{"compound": "gaseous HfCp2(NEt2)2", "method": "PBE0-D3(BJ)", "shortest Hf-C distance, centre to ligand [angstrom]": 2.526, "longest center-to-ligand Hf-C distance [angstrom]": 2.580, "d(Hf-N), centre to ligand [angstrom]": 2.085, "partial charge on the central Hf from IAO population analysis [e]": 1.30, "Bader charge of the central Hf atom [e]": 2.31}
{"compound": "gaseous HfCp2(NEtMe)2", "method": "PBE0-D3(BJ)", "shortest Hf-C distance, centre to ligand [angstrom]": 2.521, "longest center-to-ligand Hf-C distance [angstrom]": 2.572, "d(Hf-N), centre to ligand [angstrom]": 2.077, "partial charge on the central Hf from IAO population analysis [e]": 1.29, "Bader charge of the central Hf atom [e]": 2.31}